Relaxed structures from a DFT study of SiH4 adsorbed on Ni/Si-terminated NiSi(111) precovered with 2.6 PF3 per nm²

They can include metastable forms and reference structures, such as a clean host or a free molecule. Learned potentials proposed many of the starting structures, and made any amorphous part.

A slab (F9H4Ni42P3Si49), relaxed in rev-vdW-DF2 with the first 51 atoms held:
107
Lattice="12.2077 0 0 -3.6401 9.4845 0 0 0 25" pbc="T T F"
Si 10.925 0.632 6
Si 5.643 3.794 6
Si 0.36 6.955 6
Ni 10.224 2.833 6.214
Ni 4.942 5.995 6.214
Ni -0.341 9.156 6.214
Si 5.426 0.475 6.349
Si 0.144 3.637 6.349
Si 7.069 6.798 6.349
Si 1.746 1.488 6.425
Si 8.671 4.65 6.425
Si 3.389 7.811 6.425
Ni 3.874 2.291 6.56
Ni -1.409 5.453 6.56
Ni 5.516 8.614 6.56
Si 8.455 1.331 6.774
Si 3.172 4.492 6.774
Si -2.11 7.654 6.774
Ni 6.365 2.25 7.511
Ni 1.083 5.412 7.511
Ni 8.008 8.573 7.511
Ni -0.119 1.743 7.78
Ni 6.806 4.905 7.78
Ni 1.523 8.066 7.78
Si 9.998 2.662 8.517
Si 4.716 5.824 8.517
Si -0.567 8.985 8.517
Ni 2.372 1.702 8.731
Ni 9.297 4.863 8.731
Ni 4.015 8.025 8.731
Si 6.102 0.357 8.942
Si 4.499 2.505 8.866
Si 0.82 3.518 8.942
Si -0.783 5.667 8.866
Si 7.745 6.68 8.942
Si 6.142 8.828 8.866
Ni 8.229 1.16 9.077
Ni 2.947 4.321 9.077
Ni -2.336 7.483 9.077
Si 0.603 0.2 9.291
Si 7.528 3.361 9.291
Si 2.246 6.522 9.291
Ni 10.721 1.119 10.028
Ni 5.438 4.28 10.028
Ni 0.156 7.441 10.028
Ni 4.236 0.612 10.296
Ni -1.046 3.773 10.296
Ni 5.879 6.934 10.296
Si 2.147 1.531 11.033
Si 9.072 4.692 11.033
Si 3.789 7.854 11.033
Ni 6.724 0.558 11.208
Ni 1.431 3.726 11.229
Ni 8.361 6.883 11.227
Si 8.866 1.373 11.395
Si 5.171 2.374 11.442
Si 3.58 4.534 11.383
Si -0.12 5.551 11.43
Si -1.701 7.697 11.398
Si 6.805 8.701 11.443
Ni 0.382 0 11.564
Ni 7.306 3.161 11.561
Ni 2.026 6.324 11.565
Si -0.322 2.217 11.862
Si 6.605 5.381 11.859
Si 1.324 8.546 11.858
Ni 2.874 0 12.581
Ni 9.773 3.159 12.588
Ni 4.512 6.319 12.573
Ni 3.275 2.634 12.784
Ni -2.013 5.812 12.802
Ni 4.906 8.973 12.792
Si 6.548 0.37 13.577
Si 1.303 3.5 13.608
Ni 0.455 5.712 13.649
Si 8.185 6.663 13.609
Ni 5.71 2.563 13.662
Ni 7.359 8.873 13.655
Si 0.928 0.044 13.891
Si 7.833 3.245 13.907
Si 4.164 4.407 13.948
Si 2.581 6.401 13.898
Si 9.441 1.243 13.991
Si -1.093 7.57 13.981
Si -1.097 4.197 14.149
Ni -0.526 1.934 14.22
Ni 6.375 5.117 14.201
Ni 1.128 8.275 14.2
Si 4.124 1.086 14.268
Si 5.757 7.417 14.256
H 9.688 4.734 16.192
P -0.368 1.838 16.315
P 6.264 5.206 16.307
P 1.306 8.376 16.301
F 2.432 9.298 16.919
F -0.149 0.428 16.991
F 0.816 2.609 17.025
F 4.903 5.539 17.041
H -2.124 6.997 16.958
F 6.62 3.901 17.125
F 7.183 6.215 17.113
F 1.662 7.052 17.088
F 0.111 8.843 17.227
F 10.668 2.325 17.265
Si -1.942 5.56 17.313
H -0.492 5.244 17.423
H 9.558 5.22 18.578

A slab (F9H4Ni42P3Si49), relaxed in rev-vdW-DF2 with the first 51 atoms held:
107
Lattice="12.2077 0 0 -3.6401 9.4845 0 0 0 25" pbc="T T F"
Si 10.925 0.632 6
Si 5.643 3.794 6
Si 0.36 6.955 6
Ni 10.224 2.833 6.214
Ni 4.942 5.995 6.214
Ni -0.341 9.156 6.214
Si 5.426 0.475 6.349
Si 0.144 3.637 6.349
Si 7.069 6.798 6.349
Si 1.746 1.488 6.425
Si 8.671 4.65 6.425
Si 3.389 7.811 6.425
Ni 3.874 2.291 6.56
Ni -1.409 5.453 6.56
Ni 5.516 8.614 6.56
Si 8.455 1.331 6.774
Si 3.172 4.492 6.774
Si -2.11 7.654 6.774
Ni 6.365 2.25 7.511
Ni 1.083 5.412 7.511
Ni 8.008 8.573 7.511
Ni -0.119 1.743 7.78
Ni 6.806 4.905 7.78
Ni 1.523 8.066 7.78
Si 9.998 2.662 8.517
Si 4.716 5.824 8.517
Si -0.567 8.985 8.517
Ni 2.372 1.702 8.731
Ni 9.297 4.863 8.731
Ni 4.015 8.025 8.731
Si 6.102 0.357 8.942
Si 4.499 2.505 8.866
Si 0.82 3.518 8.942
Si -0.783 5.667 8.866
Si 7.745 6.68 8.942
Si 6.142 8.828 8.866
Ni 8.229 1.16 9.077
Ni 2.947 4.321 9.077
Ni -2.336 7.483 9.077
Si 0.603 0.2 9.291
Si 7.528 3.361 9.291
Si 2.246 6.522 9.291
Ni 10.721 1.119 10.028
Ni 5.438 4.28 10.028
Ni 0.156 7.441 10.028
Ni 4.236 0.612 10.296
Ni -1.046 3.773 10.296
Ni 5.879 6.934 10.296
Si 2.147 1.531 11.033
Si 9.072 4.692 11.033
Si 3.789 7.854 11.033
Ni 6.724 0.558 11.208
Ni 1.431 3.726 11.229
Ni 8.361 6.883 11.226
Si 8.866 1.373 11.395
Si 5.171 2.374 11.442
Si 3.58 4.535 11.383
Si -0.12 5.552 11.43
Si -1.701 7.697 11.398
Si 6.805 8.701 11.444
Ni 0.382 0 11.564
Ni 7.306 3.161 11.561
Ni 2.026 6.324 11.565
Si -0.322 2.217 11.862
Si 6.605 5.381 11.859
Si 1.324 8.546 11.858
Ni 2.874 0 12.582
Ni 9.773 3.159 12.588
Ni 4.513 6.32 12.573
Ni 3.275 2.635 12.783
Ni -2.013 5.812 12.802
Ni 4.906 8.973 12.793
Si 6.548 0.371 13.576
Si 1.303 3.5 13.608
Ni 0.455 5.713 13.649
Si 8.184 6.664 13.609
Ni 5.71 2.563 13.662
Ni 7.359 8.874 13.656
Si 0.927 0.045 13.891
Si 7.832 3.245 13.907
Si 4.164 4.407 13.948
Si 2.582 6.401 13.898
Si 9.441 1.244 13.991
Si -1.092 7.571 13.981
Si -1.097 4.198 14.149
Ni -0.527 1.935 14.22
Ni 6.375 5.117 14.2
Ni 1.128 8.275 14.2
Si 4.123 1.087 14.269
Si 5.755 7.418 14.259
H 9.695 4.743 16.193
P -0.368 1.845 16.315
P 6.265 5.203 16.306
P 1.31 8.379 16.301
F 2.429 9.31 16.916
F -0.139 0.439 16.995
F 0.811 2.626 17.022
F 4.903 5.533 17.041
H -2.136 7.008 16.965
F 6.624 3.898 17.122
F 7.182 6.213 17.113
F 1.678 7.058 17.088
F 0.112 8.836 17.229
F 10.665 2.326 17.263
Si -1.942 5.572 17.315
H -0.489 5.268 17.422
H 9.563 5.222 18.58

A slab (F9H4Ni42P3Si49), relaxed in rev-vdW-DF2 with the first 51 atoms held:
107
Lattice="12.2077 0 0 -3.6401 9.4845 0 0 0 25" pbc="T T F"
Si 10.925 0.632 6
Si 5.643 3.794 6
Si 0.36 6.955 6
Ni 10.224 2.833 6.214
Ni 4.942 5.995 6.214
Ni -0.341 9.156 6.214
Si 5.426 0.475 6.349
Si 0.144 3.637 6.349
Si 7.069 6.798 6.349
Si 1.746 1.488 6.425
Si 8.671 4.65 6.425
Si 3.389 7.811 6.425
Ni 3.874 2.291 6.56
Ni -1.409 5.453 6.56
Ni 5.516 8.614 6.56
Si 8.455 1.331 6.774
Si 3.172 4.492 6.774
Si -2.11 7.654 6.774
Ni 6.365 2.25 7.511
Ni 1.083 5.412 7.511
Ni 8.008 8.573 7.511
Ni -0.119 1.743 7.78
Ni 6.806 4.905 7.78
Ni 1.523 8.066 7.78
Si 9.998 2.662 8.517
Si 4.716 5.824 8.517
Si -0.567 8.985 8.517
Ni 2.372 1.702 8.731
Ni 9.297 4.863 8.731
Ni 4.015 8.025 8.731
Si 6.102 0.357 8.942
Si 4.499 2.505 8.866
Si 0.82 3.518 8.942
Si -0.783 5.667 8.866
Si 7.745 6.68 8.942
Si 6.142 8.828 8.866
Ni 8.229 1.16 9.077
Ni 2.947 4.321 9.077
Ni -2.336 7.483 9.077
Si 0.603 0.2 9.291
Si 7.528 3.361 9.291
Si 2.246 6.522 9.291
Ni 10.721 1.119 10.028
Ni 5.438 4.28 10.028
Ni 0.156 7.441 10.028
Ni 4.236 0.612 10.296
Ni -1.046 3.773 10.296
Ni 5.879 6.934 10.296
Si 2.147 1.531 11.033
Si 9.072 4.692 11.033
Si 3.789 7.854 11.033
Ni 6.718 0.56 11.226
Ni 1.441 3.72 11.208
Ni 8.357 6.887 11.228
Si 8.864 1.375 11.398
Si 5.162 2.378 11.444
Si 3.584 4.535 11.395
Si -0.111 5.535 11.443
Si -1.703 7.697 11.383
Si 6.805 8.713 11.431
Ni 0.384 0.001 11.565
Ni 7.307 3.162 11.564
Ni 2.024 6.322 11.561
Si -0.319 2.223 11.858
Si 6.603 5.379 11.862
Si 1.322 8.543 11.859
Ni 9.798 3.162 12.582
Ni 4.49 6.321 12.589
Ni -0.77 9.482 12.573
Ni 3.263 2.651 12.792
Ni -2.009 5.797 12.784
Ni 4.911 8.974 12.802
Si 6.54 0.343 13.609
Si 1.265 3.533 13.576
Si 8.227 6.664 13.607
Ni 7.379 8.876 13.65
Ni 5.715 2.552 13.656
Ni 0.427 5.726 13.662
Si 0.938 0.079 13.898
Si 7.851 3.207 13.891
Si 2.55 6.408 13.907
Si -1.12 7.57 13.948
Si 9.472 1.249 13.981
Si 4.158 4.406 13.991
Ni -0.515 1.954 14.201
Ni 6.398 5.098 14.219
Si 5.827 7.362 14.151
Ni 1.092 8.28 14.2
Si 4.111 1.097 14.26
Si -1.159 4.249 14.268
H 4.396 7.91 16.21
P -0.332 2.054 16.302
P 6.559 5.013 16.315
P 0.98 8.368 16.306
F 0.791 2.981 16.917
H 8.424 0.697 16.958
F 6.804 3.609 16.996
F 7.731 5.806 17.02
F -0.385 8.694 17.038
F 0.033 0.732 17.087
F 1.342 7.065 17.124
F 1.891 9.382 17.115
F 10.68 2.515 17.23
F 5.38 5.483 17.263
Si 4.97 8.748 17.322
H 6.423 8.439 17.433
H 4.269 8.417 18.592

A slab (F9H4Ni42P3Si49), relaxed in rev-vdW-DF2 with the first 51 atoms held:
107
Lattice="12.2077 0 0 -3.6401 9.4845 0 0 0 25" pbc="T T F"
Si 10.925 0.632 6
Si 5.643 3.794 6
Si 0.36 6.955 6
Ni 10.224 2.833 6.214
Ni 4.942 5.995 6.214
Ni -0.341 9.156 6.214
Si 5.426 0.475 6.349
Si 0.144 3.637 6.349
Si 7.069 6.798 6.349
Si 1.746 1.488 6.425
Si 8.671 4.65 6.425
Si 3.389 7.811 6.425
Ni 3.874 2.291 6.56
Ni -1.409 5.453 6.56
Ni 5.516 8.614 6.56
Si 8.455 1.331 6.774
Si 3.172 4.492 6.774
Si -2.11 7.654 6.774
Ni 6.365 2.25 7.511
Ni 1.083 5.412 7.511
Ni 8.008 8.573 7.511
Ni -0.119 1.743 7.78
Ni 6.806 4.905 7.78
Ni 1.523 8.066 7.78
Si 9.998 2.662 8.517
Si 4.716 5.824 8.517
Si -0.567 8.985 8.517
Ni 2.372 1.702 8.731
Ni 9.297 4.863 8.731
Ni 4.015 8.025 8.731
Si 6.102 0.357 8.942
Si 4.499 2.505 8.866
Si 0.82 3.518 8.942
Si -0.783 5.667 8.866
Si 7.745 6.68 8.942
Si 6.142 8.828 8.866
Ni 8.229 1.16 9.077
Ni 2.947 4.321 9.077
Ni -2.336 7.483 9.077
Si 0.603 0.2 9.291
Si 7.528 3.361 9.291
Si 2.246 6.522 9.291
Ni 10.721 1.119 10.028
Ni 5.438 4.28 10.028
Ni 0.156 7.441 10.028
Ni 4.236 0.612 10.296
Ni -1.046 3.773 10.296
Ni 5.879 6.934 10.296
Si 2.147 1.531 11.033
Si 9.072 4.692 11.033
Si 3.789 7.854 11.033
Ni 6.719 0.559 11.217
Ni 1.437 3.722 11.229
Ni 8.367 6.884 11.21
Si 8.863 1.369 11.391
Si 5.162 2.38 11.437
Si 3.583 4.535 11.4
Si -0.114 5.541 11.436
Si -1.697 7.692 11.392
Si 6.808 8.702 11.435
Ni 7.305 3.161 11.559
Ni 2.026 6.325 11.562
Ni -3.256 9.482 11.563
Si -0.316 2.219 11.867
Si 6.61 5.383 11.862
Si 1.322 8.542 11.857
Ni 9.793 3.155 12.568
Ni 4.509 6.322 12.57
Ni -0.774 9.479 12.579
Ni 3.272 2.653 12.799
Ni -2.007 5.799 12.798
Ni 4.911 8.964 12.8
Si 6.55 0.348 13.594
Ni 5.721 2.556 13.645
Si 1.284 3.5 13.62
Ni 0.447 5.715 13.65
Si 8.211 6.683 13.577
Ni 7.363 8.871 13.646
Si 0.926 0.051 13.896
Si 7.848 3.198 13.886
Si 2.573 6.396 13.903
Si 9.451 1.249 13.967
Si 4.191 4.421 14.002
Si -1.111 7.563 13.975
Si 4.137 1.083 14.227
Ni -0.531 1.933 14.224
Si -1.113 4.211 14.202
Ni 6.43 5.108 14.217
Si 5.79 7.376 14.21
Ni 1.106 8.275 14.2
P -0.501 1.721 16.328
P 6.817 5.083 16.292
P 1.106 8.389 16.307
H 1.566 4.226 16.642
H 3.589 2.875 16.703
F 8.322 5.276 16.748
F 10.955 0.483 16.957
F 2.229 9.239 17.024
F 0.886 1.491 17.056
F 6.51 3.77 17.113
F 1.286 7.053 17.133
F -0.139 8.947 17.108
F -1.073 2.832 17.297
F 6.179 6.125 17.295
Si 2.822 3.955 17.4
H 3.64 5.199 17.443
H 2.493 3.517 18.786
